zinc-blende GaAs (space group F-43m); evGW0; theoretical energy gap 1.56 eV; vs measured: band gap = 1.43 eV (bulk)
Sr2TiPt7As3 (space group #119); r²SCAN; theoretical energy gap 0.00 eV
Cd4GeSe6 (space group #9); HSE06; theoretical energy gap 1.65 eV; vs measured: band gap = 1.77 eV (single crystal, direct, photocurrent quantum yield spectra)
Cu3SiTe4 (space group I-42m); r2SCAN+rVV10; theoretical energy gap 0.00 eV
Mg2Si2AsP3 (space group #5); HSE06; theoretical energy gap 1.92 eV
K4(CO3)2·3H2O (space group #15); HSE06; theoretical energy gap 6.06 eV
BaCr2O4 (space group Pmmn); HSE06; theoretical energy gap 3.75 eV
LaSc2N3 (space group P-3m1); HSE06; theoretical energy gap 0.64 eV
Ge4TeSe3 (space group #31); G0W0 with spin-orbit coupling; theoretical energy gap 0.78 eV
MoRu4Al3 (space group P4/mmm); r²SCAN; theoretical energy gap 0.00 eV
NdAgSn (space group #186); r2SCAN+rVV10 (remark: 4f levels left out); theoretical energy gap 0.00 eV
LiIn(CN2)2 (space group #60); r2SCANh; theoretical energy gap 4.23 eV
SrSn3Se4 (space group #160); HSE06; theoretical energy gap 0.41 eV
BeGeSb2 (space group #122); HSE06; theoretical energy gap 0.52 eV
Li3SbS4 (space group #31); HSE06+D3; theoretical energy gap 3.39 eV
beta-GaS; r²SCAN; theoretical energy gap 2.21 eV; vs measured: band gap = 2.5 eV